Within r²SCAN, Sr2YScAg4Zn4 [No. 12] is found to have a density of states within about 0.4 eV of the Fermi energy of 0.712 states/eV per atom.

Cr7Te8 [No. 12] was studied in HSE, where its magnetization M equals 1.73 μB/atom.

MoIr3 [No. 139] was studied in SevenNet-0 (machine-learned potential), where its isotropic shear modulus μ (Hill approximation) equals 88.86 GPa, its isotropic Young's modulus in the Voigt–Reuss–Hill (VRH) scheme equals 243.7 GPa, its second-order elastic constant C11 equals 384.8 GPa, its second-order elastic constant C12 equals 287.3 GPa, its second-order elastic constant C13 equals 281.2 GPa and its second-order elastic constant C33 equals 368.7 GPa.

Within PBEsol+DMFT, NiAg2Cu2Al5 [No. 8] is found to have a maximum dynamically screened moment of a d shell in the paramagnetic state of 0.000 μ_B, an instantaneous d-shell moment (maximum over sites) of 0.927 μ_B and an effective mass enhancement of 1.027.

CrSbBi [C2/m] was studied in TM (remark: doubtful: it includes the strain energy of another functional's geometry), where its formation energy from the elements equals 0.12 eV atom⁻¹.

Li4SnSiS6 [No. 8] was studied in r²SCAN+SOC (remark: doubtful: it includes the strain energy of another functional's geometry), where its formation energy from the elements equals -1.13 eV atom⁻¹.

SiCl3 [No. 148] (biaxially strained by -0.8% in the (0001) plane) was studied in r²SCAN+rVV10, where its electron band mass equals 1.64 m₀.

Within r²SCANh, RbY2TlSe4 [No. 187] is found to have a computed bandgap of 2.61 eV.

Within GGA-PBEsol, Ag2MgS2 [No. 14] (remark: doubtful: the gap is so narrow that the bands may be crossed or inverted) is found to have a computed lowest direct band-gap energy E_dir of 0.031 eV.

Within PET-OMAD-S (machine-learned potential), Al3Mo2Cu [No. 123] (biaxially strained by +2% in the (001) plane) is found to have a total energy per atom referenced to zero strain of 8.821 meV atom⁻¹ and a mean in-plane stress σ_∥ (positive = tensile) of 4.830 GPa.

Within HISS, NbB [No. 62] is found to have a computed bandgap of 0.00 eV. In the lab, NbB (B_f, Cmcm) shows a band gap of 0 eV (a metal, no gap).

Within HSE, Fe5Ni6Al [No. 71] (+1.5% strain applied along the [001] axis) is found to have a magnetization M of 1.58 μB/atom.

Within GGA-PBEsol, Cd6ZnS2Se5 [No. 160] (biaxially strained by -1.2% in the (0001) plane) is found to have a computed lowest direct band-gap energy E_dir of 0.528 eV.

Within GGA-PBEsol, ScAuSn [Pnma] (remark: without LO-TO splitting) is found to have an ω_max(Γ) of 222 cm-1.

Within r²SCAN, Ni3In2Se2 [R-3m] (+2% biaxial strain in the (0001) plane, other dimensions held) is found to have a computed bandgap of 0.00 eV.

Within GAM, Ti3Ir [No. 123] is found to have a K_0 of 156 GPa.